Calculated properties

compound	space group	method	phonon-limited resistivity at 77 K by Ziman's formula in r2SCAN, with any correction for spin-orbit coupling [μΩ cm]
cubic ThTl3	Pm-3m, No. 221	the Boltzmann equation for a metal (r²SCAN, scaled by Ziman's formula, with PBEsol's spin-orbit correction)	5.38
hexagonal Au4SrZn6	P-6m2, No. 187	the Boltzmann equation for a metal (r²SCAN, scaled by Ziman's formula, with PBEsol's spin-orbit correction)	5.08